First-principles data

Formula & Space group & Method & Result \\
\hline
Ba4Co2Se4I5 & I4/m & r²SCAN+rVV10 & mean Bader atomic volume of barium 28.1 Å³; mean Bader atomic volume of cobalt 12.3 Å³; mean Bader atomic volume of selenium 30.8 Å³; mean Bader atomic volume of iodine 49.2 Å³ \\
MgNi2In2 & P-3m1 & r2SCAN meta-GGA & mean Bader atomic volume of magnesium 6.0 Å³; mean Bader atomic volume of nickel 17.9 Å³; mean Bader atomic volume of indium 21.7 Å³ \\
SrPd4Au8 & I4/mmm & r2SCAN meta-GGA & mean Bader atomic volume of strontium 17.4 Å³; mean Bader atomic volume of palladium 15.8 Å³; mean Bader atomic volume of gold 19.8 Å³ \\
ScHfRuRh & P4mm & r2SCAN meta-GGA & mean Bader atomic volume of scandium 10.1 Å³; mean Bader atomic volume of hafnium 12.8 Å³; mean Bader atomic volume of ruthenium 22.0 Å³; mean Bader atomic volume of rhodium 22.1 Å³ \\